r²SCAN on HSE06 geometries run on h-BN (P6₃/mmc), Al_B-B_N complex, at the measured lattice, charge -1, spin 1/2, about Cs symmetry, nucleus: B with 3 N at 1.53 to 1.59 Å and 1 B at 1.82 Å, 1.82 Å from the atom with the most spin finished: e²qQ/h for ¹¹B = 0.70 MHz, spin density integrated over the atom's Voronoi cell = 0.002 electrons